Computed values

monoclinic ZrO$_{2}$, Al–C defect pair (AlZr–CO), in its lowest form at each charge by DFT-r2SCAN (remark: not checked against measurements) -> transition level above valence band (+2/+1) 2.54 eV, pressure coefficient of the transition level's height above the valence band (+2/+1) -7 meV/GPa, pressure coefficient of the transition level's depth below the conduction band (+2/+1) 8 meV/GPa
In$_{3}$AlAs$_{4}$ (indium aluminum arsenide) [P$\bar{4}$3m, cubic], substitutional K impurity at the Al site (KAl), an ordered alloy by DD-RSH-CAM (remark: spin-orbit coupling matters here, and is left out; a charge may not be stable) -> transition level above valence band (0/-1) 0.54 eV, transition level below conduction band (0/-1) 0.61 eV, transition level above valence band (-1/-2) 0.64 eV, transition level below conduction band (-1/-2) 0.51 eV
beta-Ga2O3 [C2/m], Zr on Ga's site next to interstitial O, in its lowest form at each charge by DFT-r2SCAN (remark: not checked against measurements) -> transition level above valence band (+1/-1) 1.52 eV, pressure coefficient of the transition level's height above the valence band (+1/-1) 13 meV/GPa, pressure coefficient of the transition level's depth below the conduction band (+1/-1) 32 meV/GPa
ZnTe (zinc telluride), substitutional Sn impurity at the Zn site (SnZn), net spin 0 μB at charge +2 and 1 μB at charge +1 by HISS (remark: this method missed its lab check) -> transition level above valence band (+2/+1) 0.94 eV, transition level below conduction band (+2/+1) 1.69 eV